With HSE06 on r2SCAN geometries, we obtain for an O atom (bonded to 2 Ga and 1 Zn; 2.10 Å from the defect) at an O vacancy holding two H (charge +2; as one H on metal and a hydroxyl; the missing O was bonded to 2 Ga and 1 Zn; nearest metals Ga at 1.7 Å, Zn at 2.0 Å, Ga at 2.5 Å, Zn at 2.9 Å and Ga at 3.1 Å) in amorphous Ga-Zn oxide (Ga:Zn = 2:1) (remark: such values missed their lab check; a learned potential made the glass; includes a lasting rearrangement of the glass) a NQCC C_Q for ¹⁷O of 3.94 MHz.

With r2SCAN with semicore states, we obtain for an O atom (bonded to 1 Ga and 3 Zn at 1.88 to 2.09 Å) in amorphous Ga-Zn oxide (Ga:Zn = 1:1) (defect-free, quenched sample 6) (remark: such values missed their lab check; a learned potential made the glass) a NQCC C_Q for ¹⁷O of -2.66 MHz.

With HSE06 on r2SCAN geometries, we obtain for an O atom (bonded to 3 Ga; 2.71 Å from the defect) at an O vacancy (charge 0; the missing O was bonded to 3 Ga; nearest metals Ga at 1.7 Å, Ga at 2.2 Å, Ga at 2.2 Å, Ga at 3.4 Å and Ga at 3.5 Å) in a-InGaO (In:Ga = 1:5) (remark: such values missed their lab check; a learned potential made the glass; includes a lasting rearrangement of the glass) a NQCC C_Q for ¹⁷O of 5.62 MHz.

Calculations on an O atom (bonded to 1 Ga and 3 Zn at 1.86 to 2.19 Å) in a-GaZnO (Ga:Zn = 1:2) (pristine structure from quench run 7) with LAK on r2SCAN geometries (remark: such values missed their lab check; a learned potential made the glass; the sign means little, as η is near 1) yield a NQCC C_Q for ¹⁷O of 3.02 MHz.

Calculations on an O atom (bonded to 3 Ga; 2.76 Å from the defect) at an O vacancy (charge 0; the missing O was bonded to 3 Ga; nearest metals Ga at 1.6 Å, Ga at 1.6 Å, Ga at 2.9 Å, Zn at 3.7 Å and Ga at 3.7 Å) in a-GaZnO (Ga:Zn = 5:1) with LAK on r2SCAN geometries (remark: such values missed their lab check; a learned potential made the glass) yield a NQCC C_Q for ¹⁷O of 5.02 MHz.

Calculations on an O atom (bonded to 3 In and 1 Zn at 2.04 to 2.36 Å) in a-In–Ga–Zn–O with cation ratio In:Ga:Zn = 5:1:6 (pristine structure from quench run 7) with r2SCAN with semicore states (remark: such values missed their lab check; a learned potential made the glass; the sign means little, as η is near 1) yield a NQCC C_Q for ¹⁷O of -2.56 MHz.

Calculations on an O atom (bonded to 1 In and 2 Ga; 3.93 Å from the defect) at an O vacancy holding two H (charge 0; as two H on metals; the missing O was bonded to 1 In and 2 Ga; nearest metals Ga at 2.0 Å, In at 2.1 Å, Ga at 2.5 Å, In at 3.0 Å and Ga at 3.4 Å) in amorphous In-Ga-Zn oxide (In:Ga:Zn = 2:3:1) with HSE06 on r2SCAN geometries (remark: such values missed their lab check; a learned potential made the glass) yield a NQCC C_Q for ¹⁷O of 5.45 MHz.

With HSE06 on r2SCAN geometries, we obtain for an O atom (bonded to 4 In; to 3 In without the defect; 3.81 Å from the defect) at an O vacancy (charge 0; the missing O was bonded to 4 In; nearest metals In at 2.0 Å, In at 2.1 Å, In at 2.5 Å, In at 2.7 Å and Ga at 3.4 Å) in a-In–Ga–Zn–O with cation ratio In:Ga:Zn = 4:1:1 (remark: such values missed their lab check; a learned potential made the glass) a NQCC C_Q for ¹⁷O of 3.32 MHz.

Calculations on an O atom (bonded to 1 In and 3 Ga at 1.97 to 2.51 Å) in a-InGaO (In:Ga = 1:1) (pristine structure from quench run 8) with LAK on r2SCAN geometries (remark: such values missed their lab check; a learned potential made the glass) yield a NQCC C_Q for ¹⁷O of 3.75 MHz.

With LAK on r2SCAN geometries, we obtain for an O atom (bonded to 2 In and 1 Ga; 2.47 Å from the defect) at an O vacancy (charge +2; the missing O was bonded to 2 In and 1 Ga; nearest metals In at 2.2 Å, In at 2.3 Å, Ga at 2.8 Å, Ga at 3.3 Å and Ga at 3.5 Å) in a-InGaO (In:Ga = 1:2) (remark: such values missed their lab check; a learned potential made the glass; includes a lasting rearrangement of the glass) a NQCC C_Q for ¹⁷O of 6.33 MHz.

With r2SCAN with semicore states, we obtain for an O atom (bonded to 3 Ga at 1.87 to 1.89 Å) in a-In–Ga–Zn–O with cation ratio In:Ga:Zn = 1:4:1 (pristine structure from quench run 8) (remark: such values missed their lab check; a learned potential made the glass) a NQCC C_Q for ¹⁷O of 6.01 MHz.

Calculations on an O atom (bonded to 4 In at 2.14 to 2.25 Å) in a-InZnO (In:Zn = 2:1) (pristine structure from quench run 5) with LAK on r2SCAN geometries (remark: such values missed their lab check; a learned potential made the glass) yield a NQCC C_Q for ¹⁷O of -2.18 MHz.

With HSE06 on r2SCAN geometries, we obtain for an O atom (bonded to 4 In; 2.50 Å from the defect) at interstitial H (charge -1; as a hydroxyl; nearest metals In at 2.5 Å, In at 2.6 Å, In at 2.6 Å, In at 2.7 Å and In at 3.0 Å) in amorphous In2O3 (remark: such values missed their lab check; a learned potential made the glass; it may ionize in a larger cell; metals trap two of the electrons, and in HSE06 such forms are almost never as stable as charge +1; includes a lasting rearrangement of the glass) a NQCC C_Q for ¹⁷O of -2.03 MHz.

With LAK on r2SCAN geometries, we obtain for an O atom (bonded to 3 In and 1 Zn; 2.58 Å from the defect) at an O vacancy with one H 2.1 Å away (charge -1; as H on metal; the missing O was bonded to 3 In and 1 Zn; the metals nearest to the vacant site are In at 1.6 Å, In at 1.8 Å, Zn at 2.4 Å, In at 2.8 Å and In at 3.5 Å) in a-In–Ga–Zn–O with cation ratio In:Ga:Zn = 10:1:1 (remark: such values missed their lab check; a learned potential made the glass; it may ionize in a larger cell; metals trap two of the electrons, and in HSE06 such forms are almost never as stable as charge +1) a NQCC C_Q for ¹⁷O of -2.57 MHz.

Calculations on an O atom (bonded to 2 In and 2 Zn at 1.94 to 2.24 Å) in a-In–Ga–Zn–O with cation ratio In:Ga:Zn = 2:1:3 (pristine structure from quench run 4) with r2SCAN with semicore states (remark: such values missed their lab check; a learned potential made the glass) yield a NQCC C_Q for ¹⁷O of 2.24 MHz.

Calculations on an O atom (bonded to 3 Ga; 2.17 Å from the defect) at interstitial H (charge +1; as a hydroxyl; nearest metals Ga at 2.4 Å, Ga at 2.5 Å, Ga at 3.0 Å, Ga at 3.1 Å and Ga at 3.2 Å) in non-crystalline Ga2O3 with LAK on r2SCAN geometries (remark: such values missed their lab check; a learned potential made the glass; the sign means little, as η is near 1) yield a NQCC C_Q for ¹⁷O of -4.51 MHz.